Calculated properties

Calculations on W3B2P2 [#65] (non-spin-polarized) with DFT-PBE yield a density of 12.13 g/cm³, a cohesive energy of 6.55 eV/atom and a states at Fermi level of 0.35 per eV per atom.
With r2SCAN+rVV10, we obtain for CdZnSe2 [I-42d] a density of 5.53 g/cm³, an energy above competing phases of 4 meV/atom and a cohesive energy of 2.88 eV/atom.
Calculations on TcCl3 [R-3c] with DFT-r2SCAN yield a density of 4.03 g/cm³, an energy above competing phases of 86 meV/atom, a cohesive energy of 3.39 eV/atom and a states at Fermi level of 0.22 per eV per atom.
Calculations on Ti2Ta3Ir3 [P63/mcm] with DFT-r2SCAN yield a density of 15.38 g/cm³, an energy above competing phases of 105 meV/atom, a cohesive energy of 7.47 eV/atom and a states at Fermi level of 0.61 per eV per atom.
Calculations on Y3Mn2Si3 [#63] with DFT-r2SCAN yield a density of 4.83 g/cm³, a cohesive energy of 4.84 eV/atom and a states at Fermi level of 0.59 per eV per atom.
Calculations on YMgAu [#189] with DFT-r2SCAN yield a density of 7.58 g/cm³, an energy above competing phases of -54 meV/atom, a cohesive energy of 3.82 eV/atom and a states at Fermi level of 0.70 per eV per atom.
Calculations on V2O3(OH) [#4] with r2SCAN+U+rVV10 yield a density of 4.50 g/cm³ and an energy above competing phases of 14 meV/atom.
With r2SCAN+rVV10, we obtain for CsNbCl3 [#187] a density of 4.06 g/cm³, an energy above competing phases of 104 meV/atom and a cohesive energy of 4.08 eV/atom.
Calculations on LiEu2CuGe2 [#44] with DFT-PBE yield a density of 6.46 g/cm³, an energy above competing phases of 87 meV/atom, a cohesive energy of 3.19 eV/atom and a states at Fermi level of 0.94 per eV per atom.
With DFT-r2SCAN, we obtain for Sr2FeOsO6 [#225] a density of 7.04 g/cm³, an energy above competing phases of -61 meV/atom and a cohesive energy of 5.57 eV/atom.
Calculations on 2H-NbS2 [P63/mmc] with DFT-r2SCAN yield a density of 4.24 g/cm³, an energy above competing phases of -6 meV/atom and a cohesive energy of 5.33 eV/atom. When it is measured, the density is 4.41 g/cm³ (hexagonal). When NbS2 (phase not stated) is measured, the cohesive energy is 5.68 eV per atom.
Calculations on Co6NiPt [#187] with DFT-r2SCAN yield a density of 11.10 g/cm³, an energy above competing phases of 23 meV/atom, a cohesive energy of 4.88 eV/atom and a states at Fermi level of 0.47 per eV per atom.
Calculations on BOF [#38] with r2SCAN+rVV10 yield a density of 2.46 g/cm³, an energy above competing phases of 49 meV/atom and a cohesive energy of 6.07 eV/atom.
Calculations on GeBr [#164] with r2SCAN+rVV10 yield a density of 4.25 g/cm³, an energy above competing phases of 27 meV/atom and a cohesive energy of 3.17 eV/atom.
With DFT-r2SCAN, we obtain for MnVS2 [#166] a density of 4.23 g/cm³, an energy above competing phases of 72 meV/atom and a cohesive energy of 4.60 eV/atom.
Calculations on K2SrCdBi2 [#26] with r2SCAN+rVV10 yield a density of 5.52 g/cm³, an energy above competing phases of -26 meV/atom and a cohesive energy of 2.39 eV/atom.
With DFT-r2SCAN, we obtain for Ba2AgBi [#225] a density of 6.58 g/cm³, an energy above competing phases of 52 meV/atom and a cohesive energy of 3.10 eV/atom.
Calculations on BeAl2S4 [#227] with r2SCAN+rVV10 yield a density of 2.78 g/cm³, an energy above competing phases of 4 meV/atom and a cohesive energy of 4.63 eV/atom.
With DFT-PBE, we obtain for KZnAs [#187] a density of 3.62 g/cm³, an energy above competing phases of 8 meV/atom and a cohesive energy of 2.12 eV/atom.
Calculations on Na2ThTeO6 [P42] with DFT-r2SCAN yield a density of 6.05 g/cm³, an energy above competing phases of 71 meV/atom and a cohesive energy of 5.02 eV/atom.
Calculations on GdCl [#166] with DFT-r2SCAN yield a density of 5.42 g/cm³, an energy above competing phases of -6 meV/atom, a cohesive energy of 4.44 eV/atom and a states at Fermi level of 0.20 per eV per atom.
Calculations on RaZrF6 [#148] with r2SCAN+rVV10 yield a density of 5.87 g/cm³, an energy above competing phases of 38 meV/atom and a cohesive energy of 5.78 eV/atom.
With r2SCAN+rVV10, we obtain for TlTiTe2 [#160] a density of 7.47 g/cm³, a cohesive energy of 3.70 eV/atom and a states at Fermi level of 0.167 per eV per atom.
With DFT-r2SCAN, we obtain for TiVMoB7 [#166] a density of 5.45 g/cm³, an energy above competing phases of 15 meV/atom, a cohesive energy of 6.52 eV/atom and a states at Fermi level of 0.29 per eV per atom.